Computed values

Compound, Symmetry, Method, Result
beta-CeZnPO, -, r²SCAN shifted to the HSE06 gap, theoretical absorption onset relative to the band gap 0.04 eV; direct optical absorption onset E_onset at 10 μm⁻¹ 2.12 eV; α at 589 nm (direct transitions only) 7.8 per μm; theoretical maximum power conversion efficiency of a 0.5 μm thick solar cell from direct absorption 19.8 %
CaY2Te4, Cmcm, r²SCAN+rVV10, average Bader volume of Ca 15.7 Å3; average Bader volume of Y 16.3 Å3; average Bader volume of Te 45.7 Å3
Al3Sn(BO3)4, R32, r²SCAN, conduction-band effective mass 4.00 mₑ
CaHfRh2, P4/mmm, r²SCAN, stiffness coefficient c11 208 GPa; stiffness coefficient c12 70.2 GPa; stiffness coefficient c13 81.8 GPa; stiffness coefficient c33 146 GPa; stiffness coefficient c44 44.4 GPa; stiffness coefficient c66 48.9 GPa
SrLa2RhO6, P2_1/c, r²SCAN, modulus of elasticity in shear 45.5 GPa; Young's modulus of elasticity 123 GPa; Poisson coefficient 0.35; ρ 6.46 g cm⁻³; hydrostatic bulk modulus 136 GPa; universal anisotropy index A^U 1.1
LaAsO3, P2_1/m, r²SCAN, lanthanum electric field gradient (V_zz) 7.04 ×10²¹ V/m²; La-site field-gradient asymmetry parameter 0.79; abs(C_Q) for La 35.1 MHz; highest-frequency La NQR line 7.02 MHz; arsenic electric field gradient (V_zz) -26.7 ×10²¹ V/m²; As-site field-gradient asymmetry parameter 0.12
ScZrPt4Ga2, P-6m2, r²SCAN, formation energy from the elements -1.1 eV atom⁻¹
CsLiInBr3, P21/m, r²SCAN+rVV10 shifted to the HSE06 gap, n(589 nm) at 13° from the a axis 1.84; refractive index n_b at 589 nm 1.88; n(589 nm) at 20° from c 1.89
Mg4Ag3Ga5, P-1, r²SCAN, distance between nearest gallium atoms 2.55 Å; shortest Ag–Ga distance 2.61 Å; shortest Mg–Ga distance 2.79 Å; shortest Mg–Ag distance 2.81 Å
Rh6IrAl, P4/mmm, r²SCAN, L* value 90; a* value 0.00; b* value 5; C* value in CIELAB color space 5
Tb3NiSi2, Pnma, r²SCAN, 5d orbital population per Tb atom (occupied states) 2.1; mean energy of the filled terbium 5d states measured from the Fermi level -2.13 eV; 3d orbital population per Ni atom (occupied states) 8.8; mean energy of the filled nickel 3d states measured from the Fermi level -2.11 eV; 3p orbital population per Si atom (occupied states) 3.2; mean energy of the filled silicon 3p states measured from the Fermi level -2.24 eV
Ba3Co2O8, R-3m, r²SCAN+U, B/G 2.28; longitudinal speed of sound 4.75 km s⁻¹; transverse speed of sound 2.50 km s⁻¹; mean acoustic wave velocity 2.79 km s⁻¹; θ_D 335 K; lower limit of lattice thermal conductivity 0.88 W m⁻¹ K⁻¹
Hf3Mo2Ag, P4/mmm, r²SCAN, real permittivity ε′ at 633 nm -3.6; imaginary part of the dielectric function at 633 nm 13
RbGaP4O12, C2/m, r²SCAN, E_above_hull 0.0 meV/atom; crystal binding energy relative to isolated atoms 5.19 eV atom⁻¹; ρ 2.95 g cm⁻³
La2RhAgZn4, Amm2, r²SCAN, distance between nearest zinc atoms 2.64 Å; shortest La–Rh distance 2.67 Å; shortest Rh–Zn distance 2.67 Å; shortest Ag–Zn distance 2.70 Å; shortest La–Ag distance 2.90 Å
Ta6AlSi, Pm-3, r²SCAN, stiffness coefficient c11 340 GPa; stiffness coefficient c12 122 GPa; stiffness coefficient c44 43.8 GPa
Sr4AgAuN2, Amm2, r²SCAN, shortest Sr–N distance 2.56 Å; shortest Ag–Au distance 2.98 Å
C12H21NO, P21, r²SCAN+rVV10, "m*_h,a 2.7 mₑ; hole effective mass along [010] 8.2 mₑ"
Ni5CoSe8, F-43m, r²SCAN, cobalt electric field gradient (V_zz) 0.00 ×10²¹ V/m²
La2Pt6AlB, I4mm, r²SCAN, shortest Pt–B distance 2.13 Å; shortest Pt–Al distance 2.34 Å; shortest La–Pt distance 3.00 Å
C14H10O6U, C2/m, r²SCAN+rVV10 shifted to the HSE06 gap, long-wavelength refractive index 1.82; high-frequency dielectric constant 3.30; refractive index at 589 nm 1.87; birefringence Δn at long wavelengths 0.322; birefringence at a wavelength of 589 nm 0.377; Abbe no. 20
AuSb2Xe2F12, P-1, r²SCAN+rVV10, stiffness coefficient c45 -1.3 GPa; stiffness coefficient c46 0.2 GPa; stiffness coefficient c56 2.8 GPa
C4H20N4O6P2Zn, P2_1/c, r²SCAN+rVV10 shifted to the HSE06 gap, long-wavelength refractive index 1.63; high-frequency dielectric constant 2.65; refractive index at 589 nm 1.64; birefringence Δn at long wavelengths 0.031; birefringence at a wavelength of 589 nm 0.032; Abbe no. 65
La3Co4Ge4, I-43m, r²SCAN, average Bader volume of La 22.0 Å3; average Bader volume of Co 13.9 Å3; average Bader volume of Ge 21.1 Å3
Ra2EuBiO6, C2/m, r²SCAN, conduction-band effective mass 6.90 mₑ
Mn6Si2B, P-62m, r²SCAN, V/N 12 Å³ per atom
NaHg2O2I, P6_222, r²SCAN, splitting of the top two valence bands 0.05 eV
Li2ZnSn, Fm-3m, r²SCAN, formation energy from the elements -0.3 eV atom⁻¹
CsSc2Cl7, P21/m, r²SCAN+rVV10, E_above_hull 19 meV/atom; crystal binding energy relative to isolated atoms 4.35 eV atom⁻¹; ρ 2.83 g cm⁻³
Ba2CoIr, R3m, r²SCAN+rVV10, unscreened Drude plasma energy 2.25 eV; minimum Drude plasma frequency over polarization directions 1.89 eV; ħω of the lowest plasmon 7.27 eV; opaque-surface solar absorptance α_sol 54 %; visible transmittance T_vis at a film thickness of 10 nm 37 %; spectral width of the indefinite-permittivity range 0.00 eV
ScZrSb2, I4_1/amd, r²SCAN+rVV10, "plasma energy 3.85 eV; root mean square (RMS) electron velocity on the Fermi surface 5.37 ×10⁵ m/s; ρ_0 × λ 19.0 ×10⁻¹⁶ Ω m²; smallest principal plasma frequency 2.96 eV; ω_p,max 4.23 eV; ρ_0λ along the best axis 16.3 ×10⁻¹⁶ Ω m²"
Mg2Pt3Sb, R-3m, r²SCAN, real permittivity ε′ at 633 nm -7.5; imaginary part of the dielectric function at 633 nm 21